Within PBE+U, monoclinic CrLi₂O₄V (space group C2/c, monoclinic) is found to have a largest spin moment on one atom of 2.960 μB. Within vdW-DF, B2AlAs3 (space group Imm2) is found to have a longitudinal speed of sound in a polycrystal of 6.622 km/s, a transverse speed of sound in a polycrystal of 4.149 km/s and an elastic Debye temperature of 521.7 K. zincospiroffite (O₈Te₃Zn₂) was studied in HSE06@PBE, where its calculated smallest direct gap equals 4.828 eV. Within GGA-PBEsol, a sheet of ScSbTe3 is found to have a mean electron mass of 0.27 electron masses. Within GGA-PBEsol, orthorhombic FeHf₂NbO₈ (space group Cmm2, orthorhombic) is found to have a volume of 12 Å³ per atom. Within TPSS, orthorhombic IrPtW₂ (space group Pmm2, orthorhombic) (under uniaxial strain of +3% in the [010] direction) is found to have a density of states within about 0.2 eV of the Fermi level of 0.506 states/eV per atom, a mean Fermi velocity of 5.350 10⁵ m/s, an energy relative to the unstrained cell of 22.99 meV/atom and a uniaxial stress, positive in tension of 16.13 GPa. orthorhombic CoFeNiPd (space group Pmmm, orthorhombic) was studied in PW91, where its density of states within about 0.2 eV of the Fermi level equals 0.774 states/eV per atom, its mean Fermi velocity equals 3.461 10⁵ m/s, its spin polarisation near the Fermi level equals -61.59 % and its largest spin moment on one atom equals 2.925 μB. Within revTPSS, tetragonal RuTa ((110) biaxial strain, ε = +1%) is found to have a density of states within about 0.2 eV of the Fermi level of 0.987 states/eV per atom, a mean Fermi velocity of 4.983 10⁵ m/s, an energy relative to the unstrained cell of 2.711 meV/atom and a mean in-plane stress, positive in tension of 3.023 GPa. Within LDA, CaTi2S4 (space group Fd-3m) is found to have a net moment of 0.2 μB per atom. trigonal C₆Si₅Sn (space group P3m1, trigonal) was studied in r²SCAN, where its calculated smallest direct gap equals 2.938 eV. KScTi2O6 (space group Pmm2) was studied in GGA-PBE (remark: doubtful), where its hole mass (harmonic mean over directions) equals 2.362 m_e. Zr2Y (space group R-3m) was studied in PET-MAD-S 1.6 (machine-learned potential), where its energy of formation equals 0.1 eV per atom. Within HSE06@PBE, orthorhombic AsISrZn (space group Pmm2, orthorhombic) is found to have a calculated band gap of 1.6 eV. cubic perovskite potassium bismuthate (space group Pm3̄m, cubic) (2 GPa) was studied in GGA-PBEsol, where its density equals 6.711 g/cm³, its mean distance to the nearest neighbour equals 2.265 Å and its mean distance from the Bi site to its 6 nearest neighbours equals 2.092 Å. chalcopyrite ZnSnP2 (space group I-42d) was studied in WC, where its mean electron mass equals 0.07 electron masses. hexagonal CaHfMg₄ (space group P6̄m2, hexagonal) was studied in revPBE, where its density of states within about 0.4 eV of the Fermi level equals 0.957 states/eV per atom.